First-principles data

Formula, System, Theory, Remark, "Adsorption energy of the intact molecule, negative when bound [eV]"
a-HfO₂ slab with 6.7 surface OH per nm², "tetrakis(dimethylamido)hafnium adsorbed on a full inhibitor layer of benzenethiol (bound by PhSH + OH* → C6H5S* + H2O; 4.2 per nm²), supercell area of 1.19 nm²", r2SCAN+rVV10, not checked against measurements; one patch of a glass that a learned potential made, -0.75